DFT results

r2SCAN meta-GGA predicts that Mo2HfB3 [Cmcm, orthorhombic] has a formation energy per atom of -0.67 eV atom⁻¹. r2SCAN meta-GGA gives NbFeBa2O6 [P4/mmm, tetragonal] an average electron effective mass of 2.54 m0. a fit to the RPA's screening (on r2SCAN's bands) predicts that ZnGeO3 ilmenite has a screening parameter μ of 1.50 Å⁻¹. r2SCAN+rVV10 with independent particles and HSE06's gap, at 589 nm gives NaTaN2 [R-3m] a refractive-index anisotropy Δn at 589 nm (when below the direct energy gap) of 0.761 and an index of refraction at λ = 589 nm (if hν is below the direct bandgap) of 2.97. DFT (PBEsol) predicts that Pd2ScLu [Fm-3m, cubic] (wavelength: 633, thickness: 10) has a lowest of the three principal plasma energies of 6.43 eV, an optical reflectance for 633 nm light of 59 %, a plasmonic quality factor −ε_1/ε_2 at 633 nm of 0.79, a lightness L* of 74, an a* (redness/greenness) of 3 and a color coordinate b* of 20. r2SCAN meta-GGA gives MoTaBC [Cmcm, orthorhombic] a calculated band gap E_g of 0.00 eV. r2SCAN, for the best-conducting or the mean polarisation gives L21 GaPd2Sc (remark: above a zero of ε1 at 2.27 eV that is too damped to count) an energy ħω_pl of the lowest plasma resonance (highest-conductivity or mean polarisation) of 12.97 eV. r2SCAN meta-GGA predicts that HfCu2Sr2S5 [C2/m, monoclinic] has a formation energy per atom of -1.63 eV atom⁻¹.